Computed values

| Crystal | Space group | Case | Method | Result |
|---|---|---|---|---|
| orthorhombic SnGaCa4N2 | Amm2 | Mössbauer hyperfine parameters of 119Sn | r2SCAN | isomer shift against CaSnO3 or SnO2 (Sn) 2.18 mm/s; quadrupole splitting (Sn) -1.42 mm/s; field gradient Vzz (Sn) 17.1 ×10²¹ V/m²; field gradient's asymmetry (Sn) 0.07 |
| cubic SnRhCoMg | F-43m | Mössbauer hyperfine parameters of 119Sn | r2SCAN | isomer shift against CaSnO3 or SnO2 (Sn) 1.23 mm/s; quadrupole splitting (Sn) 0.07 mm/s; field gradient Vzz (Sn) -0.80 ×10²¹ V/m²; field gradient's asymmetry (Sn) 0.69 |
| tetragonal SnNi4Y2Ge3 | P-4m2 | Mössbauer hyperfine parameters of 119Sn | r2SCAN | isomer shift against CaSnO3 or SnO2 (Sn) 1.58 mm/s; quadrupole splitting (Sn) 1.24 mm/s; field gradient Vzz (Sn) -15.0 ×10²¹ V/m²; field gradient's asymmetry (Sn) 0.00 |
| rhombohedral Sn3Ag4Te8 | R-3m | Mössbauer hyperfine parameters of 119Sn | r2SCAN+rVV10 | isomer shift against CaSnO3 or SnO2 (Sn) 2.06 mm/s; quadrupole splitting (Sn) -0.24 mm/s; field gradient Vzz (Sn) 2.77 ×10²¹ V/m²; field gradient's asymmetry (Sn) 0.46 |
| cubic SnRa2 | Fm-3m | Mössbauer hyperfine parameters of 119Sn | r2SCAN | isomer shift against CaSnO3 or SnO2 (Sn) 1.89 mm/s; quadrupole splitting (Sn) 0.00 mm/s |
| trigonal SnTl2TeO6 | P-31c | Mössbauer hyperfine parameters of 119Sn | r2SCAN+rVV10 | isomer shift against CaSnO3 or SnO2 (Sn) 0.18 mm/s; quadrupole splitting (Sn) -0.48 mm/s; field gradient Vzz (Sn) 5.84 ×10²¹ V/m²; field gradient's asymmetry (Sn) 0.00 |
| PtSn4 | P4/nbm | 119Sn Mössbauer spectrum | r2SCAN | isomer shift against CaSnO3 or SnO2 (Sn) 2.49 mm/s; quadrupole splitting (Sn) 0.39 mm/s; field gradient Vzz (Sn) -4.61 ×10²¹ V/m²; field gradient's asymmetry (Sn) 0.30 |
| tetragonal SnYOSe2 | P4/nmm | Mössbauer hyperfine parameters of 119Sn | r2SCAN+rVV10 | isomer shift against CaSnO3 or SnO2 (Sn) 2.49 mm/s; quadrupole splitting (Sn) 1.09 mm/s; field gradient Vzz (Sn) -13.2 ×10²¹ V/m²; field gradient's asymmetry (Sn) 0.00 |
| tetragonal SnAl3Ag12 | P4/mmm | Mössbauer hyperfine parameters of 119Sn | r2SCAN | isomer shift against CaSnO3 or SnO2 (Sn) 2.11 mm/s |
| cubic SnVNb6 | Pm-3 | Mössbauer hyperfine parameters of 119Sn | r2SCAN | isomer shift against CaSnO3 or SnO2 (Sn) 1.46 mm/s; quadrupole splitting (Sn) 0.00 mm/s |
| tetragonal SnBa5Ge2 | I4/mcm | Mössbauer hyperfine parameters of 119Sn | r2SCAN | isomer shift against CaSnO3 or SnO2 (Sn) 1.91 mm/s; quadrupole splitting (Sn) -0.13 mm/s; field gradient Vzz (Sn) 1.56 ×10²¹ V/m²; field gradient's asymmetry (Sn) 0.00 |
| cubic Sn2Ca6NSe | Fm-3m | Mössbauer hyperfine parameters of 119Sn | r2SCAN+rVV10 | isomer shift against CaSnO3 or SnO2 (Sn) 1.88 mm/s; quadrupole splitting (Sn) 0.00 mm/s |
| orthorhombic Bi2SnLa5 | Pbam | Mössbauer hyperfine parameters of 119Sn | r2SCAN+rVV10 | isomer shift against CaSnO3 or SnO2 (Sn) 2.05 mm/s; quadrupole splitting (Sn) -0.93 mm/s; field gradient Vzz (Sn) 10.9 ×10²¹ V/m²; field gradient's asymmetry (Sn) 0.44 |
| Mg8Sn | I4/mmm | 119Sn Mössbauer spectrum | r2SCAN | isomer shift against CaSnO3 or SnO2 (Sn) 2.13 mm/s; quadrupole splitting (Sn) 0.42 mm/s; field gradient Vzz (Sn) -5.09 ×10²¹ V/m²; field gradient's asymmetry (Sn) 0.00 |
| orthorhombic SnCu2Sr2 | Immm | Mössbauer hyperfine parameters of 119Sn | r2SCAN | isomer shift against CaSnO3 or SnO2 (Sn) 1.72 mm/s; quadrupole splitting (Sn) -0.19 mm/s; field gradient Vzz (Sn) 2.28 ×10²¹ V/m²; field gradient's asymmetry (Sn) 0.31 |
| monoclinic SnCaSiS4 | P2_1/m | Mössbauer hyperfine parameters of 119Sn | r2SCAN+rVV10 | isomer shift against CaSnO3 or SnO2 (Sn) 3.92 mm/s; quadrupole splitting (Sn) 0.90 mm/s; field gradient Vzz (Sn) -9.95 ×10²¹ V/m²; field gradient's asymmetry (Sn) 0.75 |